Simulation summary

Crystal & Theory & Remark & Hole barrier [eV] \\
\hline
Mo3In on amorphous ZrO2 & r²SCAN with HSE06 band edges & a learned potential made the glass; doubtful & 3.85 \\